DFT results

formula, symmetry, case, functional, V/N [Å^3/atom]
monoclinic MgGeN2, Cm, -, SevenNet-l3i5+D3(BJ) (machine-learned potential), 11.8
tetragonal GaCdZnLiSe4, I-4, ε_biax = +1.5% in the (110) plane, DFT-HSE06, 25.1